When an Ar interstitial defect in ZrN (space group Fm-3m) (most stable site, Ar takes a site of N and pushes that atom out, Ar next to 4 N and 6 Zr, host N displaced off the lattice sites) is calculated with r2SCAN meta-GGA, the Bader charge of Ar is -0.29 e and the Bader volume of Ar is 14.2 Å³.

When a shorted capacitor of polar (Pca21) Hf0.5Zr0.5O2 (111) between Pt(111) electrodes (6 cation planes thick, ordered alloy, fcc Pt strained to fit the film, abrupt single-domain model, polarization counted from cubic fluorite, with 1 O removed for each outermost cation at its top interface, at the top electrode) is calculated with PBEsol with a finer k-mesh on r2SCAN+rVV10 geometries (remark: the same calculation in r2SCAN+rVV10 missed its lab check; an electrode reconstructed; includes any change in the interface's bonding), the change in the electron barrier on polarization switching (pointing away from the electrode minus toward it) is 0.39 eV.

We ran HISS + transition-state theory with r2SCAN prefactors on an interstitial N2 molecule in a-InGaZnO of composition In:Ga:Zn = 3:1:1 (mean over sites beside voids) (remark: a learned potential made the glass; not checked against measurements; a lower hop is often missed; one hop doesn't show how mobile it is) and found that its log10 of the lowest-barrier hop's rate per second (charge 0, N2 moves to another place, at 100 °C) is -18.5, its log10 of the lowest-barrier hop's rate per second (charge 0, N2 moves to another place, at 250 °C) is -9.7 and its log10 of the lowest-barrier hop's rate per second (charge 0, N2 moves to another place, at 400 °C) is -4.8.

We ran r2SCAN meta-GGA on an intact Hf-O bond near the interface of m-HfO2(001) on amorphous SiO2 (0.1 Å into the monoclinic HfO2 from interface 2, total charge 0, reaction: among the atoms of Hf-O + H2, a step that breaks Si-O and H-H and forms Si-H, Si-O and O-H) (remark: one path at one site in one model; not checked against measurements) and found that its reaction energy (final less initial state) is 1.40 eV.

We ran DD-r2SCAN + one-dimensional multiphonon theory with HSE06 coupling on C on the N site in sinoite (Si2N2O) (net spin 0 μB at charge +1 and 1 μB at charge 0) (remark: such values missed their lab check badly, and real capture can be far faster) and found that its direct multiphonon capture cross-section at 300 K (hole capture at charge 0) is 1.8e-14 cm².

When Cl abstraction from adsorbed SiClOC(CH3)(CHC(CH3)(O)), giving SiOC(CH3)(CHC(CH3)(O))* + Cl*, on Co/Si-terminated CoSi2(110) is calculated with RPBE//rev-vdW-DF2 (remark: not checked against measurements), the reaction energy (each species adsorbed separately) is 0.28 eV.

When interstitial H in amorphous Sn-Zn oxide (Sn:Zn = 1:1) (155-atom sample no. 6, Fermi level at the conduction band minimum, against ½H2) is calculated with HSE06 hybrid DFT (remark: a learned potential made the glass; the activation energy is too high, to judge by measurements on In-Ga-Zn oxides), the lowest formation energy plus long-range migration barrier (charge +1) is 0.01 eV.

We ran RPBE//rev-vdW-DF2 on the elementary step Si(CH3)2* → SiCH3* + CH3* over Al/Cu-terminated η2-CuAl(001) with lattice axes ordered b < c < a and found that its activation barrier from the adsorbed reactant is 0.93 eV.

We ran r2SCAN ΔSCF on r2SCAN+rVV10 geometries on a Si atom (bonded to 2 N and 2 C) of intact adsorbed SiMe2(NMe2)2 on pristine GaAs(110) (coverage 0.74 per nm²) (remark: its lab check passed, but had no case like this) and found that its core-level Si 2p3/2 binding energy (from the vacuum level of the adsorbate-free surface, calibrated to one measured line) is 106.45 eV.

When niobium impurity at the CSL Σ5 (310)[001] symmetric tilt boundary in fcc copper (substituting for Cu 1.6 Å from the boundary plane, one solute atom per 0.81 nm²) is calculated with r2SCAN meta-GGA (remark: this method missed its lab check), the segregation energy from a substitutional site in bulk Cu (negative if bound) is -0.44 eV.

When SiH2I on Ni/Si-terminated NiSi(111) at an EtCp precoverage of 1.9 per nm² (1.54 nm² cell) is calculated with rev-vdW-DF2 (remark: this method missed its lab check on clean surfaces; the clean surface's cell may differ in width), the change in adsorption energy from the clean surface (positive if weaker) is -0.03 eV.

We ran PBEsol ΔSCF on r2SCAN+rVV10 geometries on an O atom (in Cl2HOV; bonded to H and V; donating an H bond to O) of the adsorbed product of the step O-VCl3* + H2O → O-VCl2(OH)* + HCl (earlier: VCl4 binds at O-H and loses Cl as HCl) on hydroxylated α-cristobalite SiO2(101) (single silanols, 4.9 OH/nm²) (coverage 0.61 per nm²) (remark: its lab check passed, but had no case like this; the product may have lower forms) and found that its core-level O 1s binding energy (from the vacuum level of the adsorbate-free surface, calibrated to one measured line) is 537.47 eV and its core-level O 1s binding-energy shift (relative to the substrate's own line) is -0.47 eV.

We ran r2SCAN meta-GGA on the S-Mn pair (S(N)–Mn(Ga)) in GaN (charge 0, Cs symmetry, local vibrational mode: the highest of 3, in a phonon gap) and found that its share of the mode's kinetic energy (on the defect's S) is 0.75, its share of the mode's kinetic energy (on a Ga 2.23 Å from the defect's S, the higher in share of 2 such) is 0.15, its share of the mode's kinetic energy (on a Ga 2.23 Å from the defect's S, the lower in share of 2 such) is 0.06 and its angle of the motion from the c axis (for the defect's S) is 75 degrees.

We ran r2SCAN+rVV10 on rescaled rev-vdW-DF2 geometries on diffusion of O toward the bulk at the Al/Ru-terminated RuAl(110) surface (the most weakly bound atom of an adsorbed layer of 5.3 O atoms/nm² (4 per cell), with the others left on the surface, from its most stable site on the surface to that up to 2.15 Å deep) (remark: not checked against measurements; the slab may have a lower magnetic state) and found that its overall barrier (without zero-point energy) is 1.78 eV.

When gaseous Mo(EtCp) (name: (ethylcyclopentadienyl)molybdenum) is calculated with PBE0-D3(BJ)//ωB97X-D3(BJ), the adiabatic electron affinity is 0.96 eV.

When a C atom (bonded to 3 C and Pt) of intact adsorbed Pt(MeCp)Me3 on hydroxylated m-ZrO2(-111) at a bridging OH coverage of 4.5 nm⁻² (coverage 0.75 per nm²) is calculated with r2SCAN+rVV10, the shortest bond length C-C is 1.41 Å, the longest bond length C-C is 1.49 Å, the bond length C-Pt is 2.37 Å and the height above the adsorbate-free surface's top heavy atom is 2.3 Å.

We ran HSE06 + one-dimensional multiphonon theory on Sn on Ga's site next to a vacancy of In in InGaZnO4 (space group P2/m) (with its cations ordered, on the In site with 6 O neighbours at a mean 2.19 Å, net spin 2 μB at charge +2 and 1 μB at charge +1) (remark: the same atoms are lower as another defect; from an extrapolated curve; such values missed their lab check badly, and real capture can be far faster) and found that its direct multiphonon capture cross-section at 300 K (hole capture at charge +1) is 1.6e-19 cm², its direct multiphonon capture cross-section at 150 K (hole capture at charge +1) is 1e-20 cm², its direct multiphonon capture cross-section at 450 K (hole capture at charge +1) is 5.8e-19 cm², its direct multiphonon capture coefficient at 300 K (hole capture at charge +1) is 1.3e-12 cm³/s and its activation energy of the capture cross-section near 300 K (hole capture at charge +1) is 0.09 eV.

When V_Ga near the SiO2/Al0.25Ga0.75N interface on the polar faces of Al0.25Ga0.75N (5.8 Å into the Al0.25Ga0.75N from interface 1, the metal face, (0001), of Al0.25Ga0.75N against SiO2, at a site bonded to 4 N) is calculated with HISS (remark: one site in one model; shallow levels aren't counted; the defect moves or rebonds away from this site; a broken-symmetry spin state), the stable charge with the Fermi level at the VBM of Al0.25Ga0.75N is 4 e and the stable charge with the Fermi level at the CBM of Al0.25Ga0.75N is -3 e.

When a free-standing 1.36 nm diameter [010] nanowire of PdSi (space group Pnma) (34 atoms per repeat, as Pd17Si17, 300 K, current along the wire) is calculated with PBEsol on rescaled r2SCAN geometries (remark: not checked against measurements), the ballistic conductance is 8.00 G₀, the ballistic conductance per cross-sectional area is 0.430 ×10¹⁵ S/m², the ratio to the bulk's ballistic conductance per area is 0.862 and the ratio to the bulk's conductivity (at the same constant relaxation time) is 0.486.

We ran transition-state theory on r2SCAN+rVV10 with PBEsol's prefactor on an individual Mg atom on the (111) surface of Rh (remark: this method missed its lab check on barriers; the slab's magnetism may be an artefact; only a scale, as the barrier is under 3 kT) and found that its rate per path of hopping in the easiest direction (100 °C) is 1.8e+11 s⁻¹, its rate per path of hopping in the easiest direction (250 °C) is 3.9e+11 s⁻¹ and its rate per path of hopping in the easiest direction (400 °C) is 6e+11 s⁻¹.

We ran HSE06 on r2SCAN geometries on an O atom (bonded to 4 In; 3.36 Å from the defect) at an O vacancy with one H 2.6 Å away (charge -1; as H on metal; the missing O was bonded to 3 In and 1 Zn; the metals nearest to the vacant site are Ga at 1.7 Å, In at 1.7 Å, In at 2.5 Å, In at 2.9 Å and Zn at 3.2 Å) in amorphous In-Ga-Zn oxide (In:Ga:Zn = 4:1:1) (remark: such values missed their lab check; a learned potential made the glass; metals trap two of the electrons, and in HSE06 such forms are almost never as stable as charge +1) and found that its quadrupole coupling C_Q of ¹⁷O is -2.26 MHz.

When a Zn atom (neighbours O at 1.92, 1.95 and 1.98 Å; H at 1.77 Å; nearest metal In at 2.98 Å; 1.76 Å from the defect) at an O vacancy holding one H (charge -1; as H on metal; the missing O was bonded to 4 In; nearest metals In at 1.7 Å, In at 1.8 Å, In at 2.2 Å, In at 2.4 Å and Zn at 3.2 Å) in non-crystalline In–Ga–Zn oxide with [In]:[Ga]:[Zn] = 5:1:3 is calculated with LAK on r2SCAN geometries (remark: such values missed their lab check; a learned potential made the glass; it may ionize in a larger cell; metals trap two of the electrons, and in HSE06 such forms are almost never as stable as charge +1), the quadrupole coupling C_Q of ⁶⁷Zn is 19.1 MHz and the field-gradient asymmetry η is 0.06.

We ran harmonic transition-state theory on optB88-vdW//rev-vdW-DF2 on the reaction H2* → 2 H* on Ru(0001) precovered with 6.9 Cl per nm² (1.02 nm² cell) (remark: the same calculation in rev-vdW-DF2 missed its lab check on clean surfaces' barriers; any barrier to entering the layer is left out) and found that its log10 of the reaction probability per collision from the gas (300 °C, if the layer doesn't block it) is -3.0.

When an O atom (bonded to 2 In and 2 Zn; 4.00 Å from the defect) at interstitial H (charge -1; as H on metal; nearest metals Zn at 1.6 Å, In at 1.9 Å, Zn at 2.1 Å, Zn at 2.6 Å and Zn at 3.2 Å) in amorphous In-Zn oxide (In:Zn = 1:2) is calculated with r2SCAN meta-GGA (remark: such values missed their lab check; a learned potential made the glass; usually not the lowest form at this charge), the quadrupole coupling C_Q of ¹⁷O is 2.04 MHz and the field-gradient asymmetry η is 0.63.

When a 6-atom Co cluster on Si(111), with one CH3 on each top Si atom (lowest form found, unreacted with the surface) is calculated with r2SCAN+rVV10 (remark: this method missed its lab check; may include a change of the surface itself; an atom lies within the surface; the lowest form lies wholly beneath the top layer; a larger cell may hold a lower, longer shape), the binding energy per atom against isolated adatoms (positive if bound) is 0.89 eV, the energy to detach one atom as an isolated adatom is 2.08 eV, the binding energy per atom against free atoms (positive if bound) is 4.17 eV, the energy to split into adsorbed clusters of 4 and 2 atoms is 2.86 eV and the energy to split into adsorbed clusters of 3 and 3 atoms is 3.13 eV.

We ran PBEsol ΔSCF on r2SCAN+rVV10 geometries on a C atom (in C8H24N4Ta; bonded to 3 H and N; one of 8 alike) of the adsorbed product of the step N-H* + Ta(NMe2)5 → N-Ta(NMe2)4* + HNMe2 on TiN(111), with a full layer of NH in the places of the next N (coverage 1.08 per nm²) (remark: its lab check passed, but had no case like this; an idealized termination; the product may have lower forms; the hole is probably overscreened in this small cell) and found that its core-level C 1s binding energy (from the Fermi level, calibrated to one measured line) is 286.15 eV.

When perovskite SrZrO3 with 1 In for Zr and 1 Ta for Zr in 8 formula units (lowest arrangement found, stress-free, space group P-1) is calculated with GGA-PBEsol (remark: not checked against measurements), the calculated band gap is 3.14 eV.

We ran HSE06 on r2SCAN geometries on BP (F-43m) at 3.12% Si occupancy of the B site (1.3×10²¹ Si atoms per cm³) (periodic array of neutral dopants, at the undoped r2SCAN lattice, no spin-orbit coupling) (remark: not checked against measurements) and found that its band velocity relative to the undoped band's (corrected for the array's band folding, at the Fermi surface) is 0.99, its spectral weight kept by the unfolded band (at the Fermi surface) is 95 %, its share of the band on Si (at the Fermi surface) is 4.0 % and its share of the band on the replaced atom before doping (at the Fermi surface) is 1.2 %.

When one Hf adatom on pristine θ-TaN(0001) with Ta termination is calculated with rev-vdW-DF2 (remark: the same calculation in r2SCAN+rVV10 missed its lab check on barriers), the hopping diffusion barrier in the easiest direction is 0.217 eV.

We ran PBEsol on HSE06 geometries on the Si-Li pair (Si(Ga)–Li(Ga)) in beta-Ga2O3 (charge 0, spin 1/2, on the Ga site with 4 O at a mean 1.84 Å and the Ga site with 4 O at a mean 1.84 Å, about C1 symmetry, nucleus: Si with 4 O at 1.60 to 1.67 Å, part of the defect, 4.64 Å from the atom with the most spin) and found that its net spin on the atom (in its Voronoi cell) is 0.000 electrons.

We ran ωB97M-V//ωB97X-D3(BJ) on the gas-phase silylation Rh(Me-amd)(CO)2 + SiH4 → Rh(SiH3)(CO)2 + HMe-amd (HMe-amd: N,N'-dimethylacetamidine, Me-amd: N,N'-dimethylacetamidinate) (remark: not checked against measurements) and found that its reaction enthalpy at 298 K is 70.8 kJ/mol, its Gibbs energy of reaction at 100 °C and 1 bar is 49.5 kJ/mol, its Gibbs energy of reaction at 200 °C and 1 bar is 43.1 kJ/mol, its Gibbs energy of reaction at 300 °C and 1 bar is 36.6 kJ/mol and its Gibbs energy of reaction at 400 °C and 1 bar is 30.0 kJ/mol.

We ran PBEsol on HSE06 geometries on Ir on C's site in C (space group Fd-3m) (charge 0, spin 1/2, about C3v symmetry, nucleus: C with 3 C at 1.49 to 1.52 Å and 1 Ir at 1.84 Å, 1.84 Å from the atom with the most spin, mean of 3 alike) and found that its isotropic ¹³C hyperfine coupling a is 0.03 MHz, its axial ¹³C hyperfine coupling b (A∥ = a + 2b) is 3.30 MHz and its net spin on the atom (in its Voronoi cell) is 0.037 electrons.